First-principles data

eta-Hf3N2(01-15) surface | DFT-r2SCAN | E_vac − EF: 3.26 eV
CaNaP in P-62m | the RPA on formation and cohesion (on r2SCAN's orbitals) | RPA formation energy: -0.93 eV/atom | RPA atomization energy per atom: 2.90 eV/atom
Ca6Si6O19H2 in P-1 | DFT-HSE06 | computed minimum direct energy gap: 6.25 eV
K2Cd3SnAs4 in Cm | r2SCAN+rVV10 | magnetization M: 0.00 Bohr magnetons per atom
Na5IO6 in C2/m | DFT-r2SCAN | magnetization M: 0.00 Bohr magnetons per atom
Al4Fe8Y in I4/mmm | DFT-r2SCAN | ΔHf: -0.18 eV/atom
V3MoO6 in R-3, start: HSE06 | DFT (HSE06) | HSE06 band gap before the G0W0 quasiparticle correction: 1.67 eV
L21 MnFe2Si, double counting: fixed, bands: pbesol, kelvin: 600 | PBEsol+DMFT at 600 K with a fixed double counting, paramagnetic | DMFT gap in the paramagnetic phase: 0.0 eV | long-time local moment from DMFT: 2.72 μ_B | max. local √⟨m_z²⟩ (DMFT): 3.06 μ_B
Y2Fe3Al in R-3m | DFT-r2SCAN | D_calc: 5.89 g cm⁻³ | E_hull (compound itself excluded from the hull): 55 meV/atom | cohesion energy: 4.42 eV/atom | DOS at EF: 0.69 per eV per atom
PON9 in P21/c | HSE06+D3 | computed E_gap: 5.59 eV
Hg3CdS4 in I-42m | DFT-HSE06 | computed minimum direct energy gap: 0.82 eV
CaGeN2 in I-42d | GW (G0W0 from HSE06) | computed E_gap: 4.59 eV